{"formula": "LiInSi2O6", "sg": "C2/c", "case": "gap: HSE06, wavelength: 589, thickness: 500", "xc": "r²SCAN with independent particles and HSE06's gap", "variation of the optical absorption onset with polarisation [eV]": 0.59, "optical absorption coefficient α at 589 nm [per μm]": 0.00, "maximum theoretical power conversion efficiency (PCE) of a solar absorber layer 500 nm thick [%]": 0.0, "high-frequency dielectric constant ε∞ in the independent-particle approximation": 2.77, "νd": 65.1}